A Si atom (bonded to 3 Cl and Si, and to N of the surface) of intact adsorbed Si2Cl6 on Si3N4 (amorphous, 4.3 NH2 + 4.3 NH per nm²) (areal coverage of 0.86 per square nanometer) was studied in PBEsol ΔSCF on r2SCAN+rVV10 geometries (remark: its lab check passed, but had no case like this; one small patch, and a learned potential made the glass; the surface is metastable, as it has a lower form), where its binding energy Eb of the silicon 2p3/2 level with respect to the vacuum level of the surface without adsorbates (calibrated to one measured line) equals 106.46 eV and its XPS chemical shift of Si 2p3/2 from the substrate component equals 1.35 eV.
The reaction Si-O + H2O → Si-OH + H-O of one molecule with one Si-O bond in amorphous Si2N2O (at one 1.63 Å bond picked for a low transition state, with the attacked Si bonded to 3 O and 1 N, and the leaving O to 2 Si at an angle of 120° to the bond) was studied in r2SCAN+rVV10 (remark: a learned potential made the glass), where its ZPE correction to the energy of the reactant complex (relative to the isolated molecule and pristine glass) equals 0.12 eV.
Within ωB97M-V//r2SCAN+rVV10, H2S on bare (11-20)-oriented 4H-SiC (adsorbed without dissociation, 0.93/nm²) (remark: the same calculation in r2SCAN+rVV10 missed its lab check; at best metastable, as a reacted form is lower in r2SCAN+rVV10) is found to have an adsorption energy (negative if bound) of -1.14 eV.
the [Bi(NH3)4(H2O)4]3+ cation in aqueous media (DD-8 geometry, singlet) was studied in B3LYP-D4/C-PCM with 12 explicit outer waters, where its Bi–NH₃ distance (mean) equals 2.451 angstrom, its mean bismuth–oxygen distance for inner-sphere water ligands equals 2.838 angstrom, its nHB donated to outer-shell waters equals 13 and its total number of HBs accepted from the outer solvating waters equals 3.
CH3CHC(ads) → CH2CHC(ads) + H(ads) on the Ru(0001) surface was studied in optB88-vdW//rev-vdW-DF2 (remark: the same calculation in rev-vdW-DF2 missed its lab check), where its intrinsic activation energy of the surface step, from the adsorbed reactant equals 0.78 eV.
C49 TiSi2 (Cmcm) was studied in HSE06 (remark: not checked against measurements), where its ρ₀λ product along a (constant mean free path approximation) equals 19.5 ×10⁻¹⁶ Ω m², its ρλ along the b axis at constant λ equals 44.2 ×10⁻¹⁶ Ω m², its product of bulk resistivity and electron mean free path for current along c, with constant mean free path equals 18.4 ×10⁻¹⁶ Ω m² and its directionally averaged resistivity–mean free path product, constant-λ approximation equals 23.4 ×10⁻¹⁶ Ω m².
wurtzite GaN, 180° DW, (10-10) wall plane, V_N at the wall (inversion domain boundary of zigzag IDB* type, charge state +3, wall area per defect 99 Å², wall advancing as a flat plane) was studied in r2SCAN on r2SCAN+rVV10 geometries (remark: not checked against measurements), where its ΔE‡ for motion of the undefected domain wall, same area of wall equals 3.418 eV.
An In atom (neighbours O at 2.12, 2.22, 2.23, 2.24 and 2.60 Å; H at 1.87 Å; nearest metal Zn at 3.36 Å; 1.87 Å from the defect) at interstitial H (charge -1; as H on metal; nearest metals In at 1.9 Å, In at 1.9 Å, Zn at 3.5 Å, Zn at 3.5 Å and In at 3.6 Å) in amorphous In-Ga-Zn-O (In:Ga:Zn = 4:2:3) was studied in r²SCAN (remark: such values missed their lab check, which had only other elements; a learned potential made the glass; usually not the lowest form at this charge; includes a lasting rearrangement of the glass), where its indium-115 quadrupolar coupling C_Q equals -173 MHz and its EFG asymmetry parameter η equals 0.58.
LaScO3 perovskite ((110) film, biaxial ε∥ = -2%, SG Pnma, pc axes a ≤ b) was studied in LDA (remark: the same calculation in PBEsol on the r2SCAN+rVV10 structure missed its lab check), where its ε∞ along a equals 5.15, its b-axis optical permittivity equals 5.15 and its high-frequency dielectric constant along c equals 5.02.
the gas-phase dissociative electron attachment e⁻ + Zn(OH)(Me-amd) → Zn(Me-amd)⁻ (rearranged) + OH (Me-amd: N,N'-dimethylacetamidinato) was studied in r2SCAN-D4//ωB97X-D3(BJ) (remark: not checked against measurements), where its thermodynamic threshold (T = 0 K) equals 2.84 eV.
Within r²SCAN, an In atom (bonded to 6 O; 3.07 Å from the defect) at interstitial H (charge -1; as H on metal; nearest metals Ga at 1.6 Å, In at 2.5 Å, In at 2.8 Å, In at 3.1 Å and Ga at 3.2 Å) in amorphous InGaZnO4 (remark: not checked against measurements; a learned potential made the glass; usually not the lowest form at this charge; without the cell's charged background, about 0.2 eV higher per unit of positive charge; with the core hole its sign may differ) is found to have an initial-state In 1s core-level binding energy shift relative to the In average in the defect-free film of 0.01 eV and an initial-state contribution to the In 1s binding energy shift, referenced to the same atom with no defect present of 0.07 eV.
The reaction Ru(tmm)(CO)3 → Ru(tmm)(CO)3* (between the inhibitors; Ru(tmm)(CO)3 = tricarbonyl(trimethylenemethane)ruthenium) at a full inhibitor layer of ethanol (bound by EtOH → C2H5O* + ½ H2; 5.9 per nm²), less one molecule per cell, on bare Mo(110) (1.54 nm² cell) was studied in rev-vdW-DF2//r2SCAN+rVV10 (remark: not checked against measurements; the inhibitors move aside, over an unknown barrier; the reference layer relaxed to a lower form), where its ΔEr for forming the adsorbed products from the non-interacting reactants equals -3.34 eV.
Within ωB97M-V//r2SCAN+rVV10, Br adatom on H-terminated Si(100)-(2×1) (one H per dimer atom) (surface concentration 0.85E14 cm-2) (remark: not checked against measurements; a bond of the surface opens) is found to have an adsorption energy (negative if bound) of -1.24 eV and an E(adsorbate/surface) − E(surface) − ½E(Br2) of -0.23 eV.
Within harmonic transition-state theory on r2SCAN+rVV10//rev-vdW-DF2, the reaction Al(Me-amd)(C2H5)* → Al(C2H5)* + Me-amd* on Al-terminated RuAl(100) (Me-amd: N,N'-dimethylacetamidinate) (remark: the same calculation in rev-vdW-DF2 missed its lab check on barriers) is found to have a log10 of the forward rate coefficient in s⁻¹ at 200 °C of 5.5, a log10 of the forward rate coefficient in s⁻¹ at 300 °C of 7.1, a log10 of the forward rate coefficient in s⁻¹ at 400 °C of 8.2 and a log10 of the backward rate constant in site⁻¹ s⁻¹ at 300 °C and unit coverages of 8.3.
Within r2SCAN+rVV10//rev-vdW-DF2, the reaction CH3C(CH2)C(CH2)CH2* → CH2C(CH2)C(CH2)CH2* + H* on Ru/Si-terminated CsCl-type RuSi(110) (remark: not checked against measurements) is found to have a reaction energy with each species adsorbed separately of 0.51 eV.
polar orthorhombic ZrO2 (space group 29) with cation-site Sr at 3.12% and compensating O vacancies on 1.56% of the O sublattice ((111) thin film under 0% biaxial strain, one quasirandom Zr31SrO63 supercell) was studied in GGA-PBEsol (remark: not checked against measurements), where its a equals 5.266 angstrom, its cell parameter b equals 5.057 angstrom and its c-axis lattice constant equals 5.093 angstrom.
Within LAK on r2SCAN geometries, a Zn atom (bonded to 3 O; to 4 O without the defect; 2.63 Å from the defect) at an O vacancy holding one H (charge +1; as H on metal; the missing O was bonded to 1 Ga and 2 Zn; nearest metals Ga at 1.9 Å, Zn at 2.0 Å, Zn at 2.6 Å, Zn at 2.8 Å and Zn at 2.9 Å) in Ga-Zn-O in the amorphous phase (Ga:Zn at. ratio 1:5) (remark: such values missed their lab check; a learned potential made the glass; includes a lasting rearrangement of the glass) is found to have a nuclear quadrupole coupling constant C_Q of ⁶⁷Zn of 52.6 MHz.
a single W atom adsorbed on monolayer MoSe2 was studied in r2SCAN+rVV10 (remark: this method missed its lab check on barriers; the adatom is metastable, as it's lower once it enters or rearranges the surface; it may sink or react before it hops), where its adatom migration barrier for hopping in the most favourable direction equals 0.408 eV.
Within RPBE//r2SCAN+rVV10, anatase TiO2(101) after O-to-F exchange of 0.9 O atoms/nm² (2 F per O removed), starting from the clean surface (surface unit cell of 1.16 nm²) is found to have an E_vac(modified) − E_vac(unmodified), each relative to the potential deep in the slab of 0.37 eV.
Within r2SCAN+rVV10, MoO2Cl2 adsorbed on bare Pd(111) (coverage 0.95 per nm², reacted: split into MoO2Cl (on Pd) and Cl (on Pd), 1 Mo-Cl bond opened) (remark: this method missed its lab check; other products may be lower) is found to have an energy change on reactive adsorption of the gas-phase molecule (negative if exothermic) of -2.31 eV.
Within B2GP-PLYP-D3(BJ)//ωB97X-D3(BJ), the gas-phase dissociation Hf(NMe2)4 → Hf(NMe2)3 + NMe2 (remark: not checked against measurements) is found to have a bond dissociation energy at 0 K of 4.19 eV.
Within RPBE//rev-vdW-DF2, the reaction TaNBr4* → TaNBr3* + Br* on N-terminated ε-TaN(10-11) (remark: this method puts whole depositions too far uphill) is found to have a reaction energy with each species adsorbed separately of -1.46 eV.
a substrate-free cubic CeO2 film (Fm-3m fluorite phase, (111) orientation, 5 cation layers) (double-sided H2O adsorption, 3 per side per 51 Å² cell) was studied in r2SCAN+rVV10 (remark: not checked against measurements), where its energy relative to the bulk cubic (fluorite, Fm-3m) phase and free H2O at 0 K equals 93.7 meV per cation.
The reaction Hf(NEtMe)4 → Hf(NEtMe)3* + NEtMe* (Hf(NEtMe)4 = tetrakis(ethylmethylamido)hafnium) at a full inhibitor layer of pyridine (bound by pyridine → C5H4N* + ½ H2; 4.7 per nm²) on pristine W(110) (1.48 nm² slab cell, gas phase at 10 Pa) was studied in transition-state theory on r2SCAN+rVV10 (remark: not checked against measurements; from a constrained structure, not a true saddle; the final products' energy is unknown; the inhibitors move aside, over an unknown barrier; with estimated vibrations), where its log10(r_net / s⁻¹) per site at 150 °C, competing reactions neglected equals -60.8, its log10(r_net / s⁻¹) per site at 250 °C, competing reactions neglected equals -50.5 and its log10(r_net / s⁻¹) per site at 350 °C, competing reactions neglected equals -43.5.
Si (Fd-3m) doped with 0.781 at.% substitutional Bi (3.9×10²⁰ cm⁻³) (without spin-orbit coupling, periodic arrangement of neutral dopant atoms, undoped bulk r2SCAN cell dimensions) was studied in TASK on r2SCAN geometries (remark: the same calculation in HSE06 missed its lab check), where its EF relative to the VB edge equals 1.135 eV, its optical effective mass of the conduction electrons equals 0.322 m0 and its intraband plasma frequency equals 1.29 eV.
One impact of a neutral 35 eV Ar atom on adsorbate-free monoclinic HfO2(-111) (incident along the normal, aimed at a point 0.1 Å from the middle of the widest gap between the top atoms, on a line that passes 0.30 Å from O 2.0 Å below the top and 1.78 Å from Hf 1.5 Å below the top, slab at 0 K) was studied in r2SCAN molecular dynamics (remark: one trajectory, not a mean), where its maximum Ar penetration depth (measured from the highest target atom, negative above it) equals 1.30 angstrom, its minimum projectile–Hf separation during the impact equals 1.90 angstrom, its minimum projectile–O separation during the impact equals 1.53 angstrom, its maximum O recoil energy in the slab equals 6.39 eV and its maximum Hf recoil energy in the slab equals 4.31 eV.
oxygen vacancy in amorphous In–Ga–Zn–O (In:Ga:Zn = 5:1:6) (structure 5, 162 atoms per cell) was studied in DD-PBE0 (remark: a learned potential made the glass; not checked against measurements), where its thermodynamic (+2/0) level measured downwards from the conduction band minimum, with the site optimized separately for each charge state equals -0.01 eV.
the second intermediate in the aqueous oxidation of the Ge-Si bond of Ge(OH)2F-SiH3 (a cluster model of SiGe) by HO2⁻ (3 further explicit waters, etchant at 1 mol/L, multistep oxidation; at this point: with the bond whole) was studied in ωB97M-V/SMD//B3LYP-D4, where its Wiberg bond index (WBI) for the Ge-Si bond to the departing group equals 0.79, its intrinsic atomic orbital (IAO) charge on the Ge center equals 1.26 e and its intrinsic atomic orbital (IAO) charge of the departing silicon equals 0.61 e.
Within r²SCAN, Cu (Fm-3m) (in tension along [100], other stresses relaxed) (remark: this method missed its lab check; in r2SCAN an instability sets in before the peak) is found to have an ideal tensile strength (first maximum of the true stress) of 27.9 GPa and a theoretical strength as a fraction of the modulus of elasticity E of 0.338.
one Rh atom on a free-standing 1H-MoSe2 sheet with an isolated Mo vacancy (at its most stable site) was studied in r2SCAN+rVV10, where its absolute out-of-plane displacement from the sheet mid-plane equals 0.00 angstrom, its Rh Bader charge equals 0.20 e, its local magnetic moment on the Rh atom from Hirshfeld partitioning equals 0.16 μB, its total spin moment M_tot equals 1 μB, its shortest Rh–Se distance d_min equals 2.44 angstrom and its shortest Rh–Mo distance d_min equals 3.07 angstrom.
Within HSE06 on r2SCAN+rVV10 geometries, Sc-doped monoclinic ZrO2 (P21/c) with Sc on 6.25% of cation sites and charge-compensating vacancies on 1.56% of O sites (Zr30Sc2O63 SQS supercell, one configuration, matched to the polar phase's (001) plane at +1% biaxial strain, own lowest-energy orientation) (remark: not checked against measurements) is found to have a highest occupied energy level vs. that of the ferroelectric Pca2_1 film, aligned on the anions of -0.07 eV and a conduction band edge relative to that of the polar Pca21 film, with levels aligned at the anions of 0.00 eV.
MnP-type molybdenum monoarsenide (geometry optimized at the r²SCAN level, axis convention b < a < c) was studied in LAK, where its G/A (ballistic) across (111) equals 0.392 ×10¹⁵ S/m².